First-principles data

compound, case, functional, remark, Al 2p3/2 core-level shift with respect to the substrate line [eV]
AlN (0001) face with adsorbed fluorine (F/top-layer Al atomic ratio = 0.75), "surface Al atom (bonded to 3 N, and to Cl of the adsorbate; 1.7 Å below the adsorbate-free surface's top heavy atom; one of 2 alike) beside intact adsorbed AlCl3, adsorbed at an areal density of 1.00/nm²", HSE06 ΔSCF on r2SCAN+rVV10 geometries, "its lab check passed, but had no case like this; the slab has an unscreened polarization field; partly dissociated, with a bond stretched by over 18%; the slab's own field lowers the top's lines by roughly 0.55 eV against the substrate's; at best metastable, as a reacted form is lower; a bond of the surface opens", 0.17
clean α-Al2O3(0001), "surface Al atom (bonded to 3 O, and to F of the adsorbate; 0.5 Å above the adsorbate-free surface's top heavy atom) beside the adsorbed product of the step WF5* → WF4* + F* (earlier: WF6 dissociates at its bond to F), adsorbed at an areal density of 0.73/nm²", PBEsol ΔSCF on r2SCAN+rVV10 geometries, "its lab check passed, but had no case like this; the product may have lower forms", -0.92